Simulation summary

When a P substitutional on O (2-fold site) in Dy1 K3 O8 V2 in #164 (12.5% P) is calculated with PBEsol (remark: not the ground state), the lattice constant a is 5.891 Å, the lattice constant c is 8.558 Å, the mean distance from the doped site to its nearest neighbour is 2.209 Å and the change in volume per atom is 13.56 %. We ran PBEsol on a Co2 Cu2 Ni1(10-11) slab in #166 (8.5 Å film) and found that its work function is 4.65 eV. When a Li1 Lu1 Te2(11-20) slab in #166 (10.5 Å film) is calculated with mBEEF, the ionization potential is 5.12 eV. We ran TM on a Ge substitutional on O (2-fold site) in Mo1 O4 Zn1 in #13 (12.5% Ge) and found that its calculated gap between filled and empty levels is 0.338 eV.